Compound  Space group  System  Functional  Result
Cd2Zn4S2TeSe3  C2  -  r2SCAN  lowest optical phonon frequency at Γ (imaginary shown as negative) 52.87 1/cm; mean high-frequency relative permittivity 6.416; directionally averaged long-wavelength refractive index 2.533
Ga4BAs3Sb2  Cm  -  r2SCAN  lowest optical phonon frequency at Γ (imaginary shown as negative) 60.61 1/cm
Pd3FeZn2  P4/mmm  on the lattice of Pd3FeCu2  PBEsol  lowest optical phonon frequency at Γ (imaginary shown as negative) 108.1 1/cm
MgSrAu₂Zn₂  P-3m1  -  PET-OMat-S (machine-learned potential)  lowest optical phonon frequency at Γ (imaginary shown as negative) 48.93 1/cm
copper(I) tetrabromoaluminate  I-4  -  PBEsol  lowest optical phonon frequency at Γ (imaginary shown as negative) 42.91 1/cm; mean high-frequency relative permittivity 3.681; directionally averaged long-wavelength refractive index 1.919; Δn (ne − no) 0.053
In₃BiTe₄  I4/mmm  -  HSE06  lowest optical phonon frequency at Γ (imaginary shown as negative) 30.00 1/cm
ZrAlSe  P4/nmm  -  PBEsol  lowest optical phonon frequency at Γ (imaginary shown as negative) 95.35 1/cm
Ge₄AsP₃  I4mm  at 9 GPa  PBEsol  lowest optical phonon frequency at Γ (imaginary shown as negative) 72.08 1/cm
Cs₃Li₂Cl₅  Imm2  -  PBEsol  lowest optical phonon frequency at Γ (imaginary shown as negative) 33.50 1/cm; mean high-frequency relative permittivity 2.845; directionally averaged long-wavelength refractive index 1.687
W₃S₂Se₄  P3m1  fixed Pt₃S₂Se₄ cell  rVV10  lowest optical phonon frequency at Γ (imaginary shown as negative) 39.10 1/cm
Al2S3  Pbcn  on the lattice of Ga2S3  PBEsol  lowest optical phonon frequency at Γ (imaginary shown as negative) 112.4 1/cm
TaMo₃Se₇Te  P3m1  at 3 GPa  rVV10  lowest optical phonon frequency at Γ (imaginary shown as negative) 19.67 1/cm
AgGeP  R3m  -  PBEsol  lowest optical phonon frequency at Γ (imaginary shown as negative) 65.67 1/cm
Mo₂IrRh  Pmm2  -  PET-OMat-S (machine-learned potential)  lowest optical phonon frequency at Γ (imaginary shown as negative) 106.3 1/cm
YV₂Ga₂  I4/mmm  at 10 GPa  r2SCAN  lowest optical phonon frequency at Γ (imaginary shown as negative) 160.3 1/cm
TiAg₅  P4/mmm  fixed HfAg₅ cell  PBEsol  lowest optical phonon frequency at Γ (imaginary shown as negative) 60.32 1/cm
TaNb₂Al  P4/mmm  -  PET-OMAD-S (machine-learned potential)  lowest optical phonon frequency at Γ (imaginary shown as negative) 145.5 1/cm
Ag₈SF₆  R-3  -  SevenNet-0 (machine-learned potential)  lowest optical phonon frequency at Γ (imaginary shown as negative) 13.50 1/cm
Cd₂STe  Pmn2₁  at 2 GPa  LDA  lowest optical phonon frequency at Γ (imaginary shown as negative) 22.11 1/cm
Ca2Co4B4ON  Cmmm  +2.4% uniaxial strain along [100]  CHGNet 0.3.0 (machine-learned potential)  lowest optical phonon frequency at Γ (imaginary shown as negative) -164.6 1/cm
W₂GeC  P6₃/mmc  fixed Nb₂GeC cell  PBEsol  lowest optical phonon frequency at Γ (imaginary shown as negative) 42.39 1/cm
HfZr₃V₄N₄  I4mm  -  PBEsol  lowest optical phonon frequency at Γ (imaginary shown as negative) 149.7 1/cm
InGa3P2Bi2  Pm  -  PET-OMat-S (machine-learned potential)  lowest optical phonon frequency at Γ (imaginary shown as negative) 22.55 1/cm
TiNbVW  F-43m  -1.5% equibiaxial strain in (001)  HSE06  lowest optical phonon frequency at Γ (imaginary shown as negative) 145.2 1/cm